Simulation summary

| formula | symmetry | case | theory | workfunction [eV] |
|---|---|---|---|---|
| delta-TiH₂ (111) surface | - | d_slab = 7.7 Å | DFT-r2SCAN | 4.1 |
| LaCuSbO (100) surface | P4/nmm | d_slab = 6.1 Å | DFT-PBE | 2.4 |
| MnAu₂ (001) surface | I4/mmm | d_slab = 17.2 Å | DFT-PBE | 4.8 |
| cubic YSn₃ (111) surface | - | d_slab = 13.4 Å | DFT-r2SCAN | 4.0 |